## TaNbCN [R3m]
LDA results
density of states within about 0.2 eV of the Fermi energy: 0.300 states/eV per atom
mean Fermi velocity ⟨vF⟩: 7.806 10⁵ m/s

## La2PtZn [P4/mmm]
BLYP results
density of states within about 0.2 eV of the Fermi energy: 0.949 states/eV per atom
mean Fermi velocity ⟨vF⟩: 3.770 10⁵ m/s

## ScTaB2 [Pmn2_1], uniaxially strained by +0.75% along [010]
PBEsol results
density of states within about 0.2 eV of the Fermi energy: 0.514 states/eV per atom
strain energy Es: 0.687 meV/atom
uniaxial normal stress (compression negative): 2.558 GPa

## AuCoIn2Sn6 [C2]
PBE results
remark: doubtful
density of states within about 0.2 eV of the Fermi energy: 0.500 states/eV per atom